Calculated properties

Task: estimate the r²SCAN+rVV10 result for Rh_4 on fully CH3-terminated Si(111) (one CH3 on each top Si atom) (lowest-energy structure found, unreacted with the surface) (remark: this method missed its lab check; may include a change of the surface itself; an atom lies within the surface; the lowest form lies wholly beneath the top layer; a much lower form may have been missed; the flat form isn't level).
Answer: per-atom dissociation energy of the supported cluster into isolated adatoms 0.86 eV, binding energy of one atom to the rest of the adsorbed cluster, relative to an isolated adatom (positive if bound) 1.50 eV, formation energy per atom relative to the bulk metal 0.23 eV, average energy per atom needed to remove all atoms of the cluster from the surface to vacuum as free atoms 5.56 eV and binding energy relative to separate adsorbed clusters of 2 and 2 atoms (positive if bound) 2.12 eV

Task: estimate the DD-PBE0 on HSE06 geometries result for Y on La's site next to Zr on La's site in hexagonal La2O3 in P-3m1 (charge 0, spin 1/2, about Cs symmetry, nucleus: La with 7 O at 2.38 to 2.68 Å, 4.0 Å from the atom with the most spin, mean of 2 alike) (remark: this charge is never the stable one; the isotropic part lacks core polarization).
Answer: A_iso(¹³⁹La) 16.6 MHz and anisotropic ¹³⁹La hyperfine coupling constant b (A∥ = a + 2b) 0.44 MHz